Computed values

| formula | method | remark | thermochemical reaction threshold ΔE(0 K) [eV] |
|---|---|---|---|
| the gas-phase dissociative ionization e⁻ + ZrF2(NH2) → ZrF(NH2)⁺ + F + 2 e⁻ | CCSD(T)//ωB97X-D3(BJ) | not checked against measurements | 13.58 |